Task: estimate the optB88-vdW result for Ge3N8SiSn2 in R3m.
Answer: average electron effective mass 0.27 m0

Q: What does r²SCAN give for Ga2InTi3 in P4/mmm?
A: The volume per atom is 16.6 Å^3/atom.